According to HSE12+SOC, the (100) surface of O4PtTi (#109) (9.7 Å thick film) (remark: doubtful: the k-points may have missed a band edge, or a crossing of bands) has an electron affinity (EA) of 7.15 eV.

According to LDA, the (10-10) surface of Sc2SiTe (R-3m) (5.7 Å film) (remark: doubtful: it includes the strain energy of another functional's geometry) has a surface energy σ of 1.26 J m-2.